{"compound": "α-cristobalite SiO2(101) slab bearing 4.9 single silanols (≡Si-OH) per square nanometer of surface", "system": "band of the antisymmetric Hf-O stretch of OH bonded to Hf (one mode per cell) at the reacting site before the step Hf-O-H* + Hf(NMe2)4 → Hf-O-Hf(NMe2)3* + HNMe2 (earlier: HfCl4 binds at O-H and loses Cl as HCl, then H2O replaces the grafted group's Cl with OH, releasing HCl (three times)), 1.6 nm² cell", "method": "r2SCAN+rVV10", "remark": "not checked against measurements; less sure, as it couples to atoms that were held", "out-of-plane IR intensity per cell [km/mol]": 0.8}